Calculated properties

Formula, Symmetry, Case, Method, Remark, Calculated band gap [eV]
ordered SrSe₀.₂₅S₀.₅Te₀.₂₅, Pmmm, -, HSE, doubtful: two programs disagree under PBEsol, 2.9
ordered Cd₀.₂₅Zn₀.₇₅Se₀.₂₅Te₀.₇₅, Amm2, -0.5% equibiaxial strain in (010), HSE, -, 1.8
IrLiSe₂, R3̄m, -3% equibiaxial strain in (112̄0), revPBE0, -, 2.2
ordered MnS₀.₇₅Te₀.₂₅, Cm, in the unit cell of Cd₄S₃Te, rVV10, -, 0.0
Al₂ZnNiEu, Fmm2, -, HSE, -, 0.0
TiZnN₂, I4̄2d, -, r²SCAN, -, 2.0
H₂GaCl₅, P1, -, DD-r2SCANH, -, 8.1
MoW₂Nb, F4̄3m, -, HSE, -, 0.0
ordered RbLiTe₀.₂₅Se₀.₇₅, I4mm, -, M08-HX, -, 4.8
Al₂CuNiRu, I4mm, -, HSE, -, 0.0
ZnPdCa₂P₂, P6̄m2, -, HSEsol+SOC, -, 0.0
Zn₂SnHgTe₄, I4̄, -, GGA-PBEsol, -, 0.0
Mg3HgS4, P-43m, +2% biaxial strain in the (110) plane, rSCAN, -, 2.3
CuPb2As3, Cc, -, vdW-DF3-opt2, -, 0.0
Bi₄Mg₅Sr, P3̄m1, -, HLE17, -, 0.5
PbCdPAs, I2₁2₁2₁, -, HSE, -, 0.0
Cs₃Fr₃H₂F₄, C2/m, -, HLE17, -, 4.4
GaVTa, Imma, -, rVV10, -, 0.0
ordered MgTe₀.₅S₀.₂₅Se₀.₂₅, Pmm2, -, HSE, -, 2.7
ordered Sn₀.₈Ge₀.₂S, I4, -, r²SCAN, -, 0.6
Sn₄Ag, Ccce, -, mBEEF, -, 0.0
Al₂GaIn₃Sb₆, Pmm2, -, GGA-PBEsol, -, 0.2
W₄TaTi, Cmmm, -, PBEsol+DMFT, -, 0.0
LuNiGa, P-6m2, on the lattice of LaNiGa, r²SCAN, -, 0.0